r2SCAN meta-GGA run on a-InGaZnO4 (cooling rate 270 K/ps), In atom (neighbours O at 2.11, 2.12, 2.12, 2.17 and 2.21 Å; nearest metal Zn at 3.13 Å; 4.8 Å from the defect) at an O vacancy (charge +1; the missing O was bonded to 1 In, 1 Ga and 2 Zn; nearest metals Ga at 1.9 Å, In at 2.2 Å, Zn at 2.4 Å, Zn at 2.6 Å and Ga at 3.4 Å) (remark: not checked against measurements; a learned potential made the glass; this method's Ga and In couplings were 30 to 70% too small in two measured radicals; the isotropic part lacks core polarization; this form is never the stable one in HSE06) finished: a_iso(¹¹⁵In) = 43.4 MHz, weakest principal hyperfine coupling to the indium-115 nucleus = 41.5 MHz, ¹¹⁵In hyperfine coupling tensor principal component (intermediate in magnitude) = 41.8 MHz, ¹¹⁵In hyperfine interaction along the principal axis of strongest coupling = 47.0 MHz